Simulation summary

formula & case & functional & remark & result \\
\hline
atomic hydrogen (one atom) on freestanding 1L 1H-MoS2 with one vacancy in the top S sublayer & where it lands from above & rev-vdW-DF2 on r²SCAN+rVV10 geometries & - & net spin moment 1 μB \\
amorphous In-Zn oxide (In:Zn = 5:1) & O atom (bonded to 4 In; 3.88 Å from the defect) at interstitial H (charge -1; as a hydroxyl; nearest metals Zn at 2.5 Å, Zn at 2.6 Å, In at 2.7 Å, In at 2.7 Å and In at 2.8 Å) & HSE06 on r²SCAN geometries & such values missed their lab check; a learned potential made the glass; it may ionize in a larger cell; metals trap two of the electrons, and in HSE06 such forms are almost never as stable as charge +1 & ¹⁷O quadrupole coupling constant (C_Q) -1.47 MHz \\